Simulation summary

Pd_3 adsorbed on TMS-functionalized α-cristobalite SiO₂(101) (2.4 O-TMS and 2.4 OH groups per nm²), unreacted with the surface; r2SCAN+rVV10 (remark: this method missed its lab check; may include a change of the surface itself; an atom lies within the surface; rests on an intact structure that is metastable against reacting with the surface; the flat form isn't level); energy of the heaped or upright form less the flat-lying form: 0.32 eV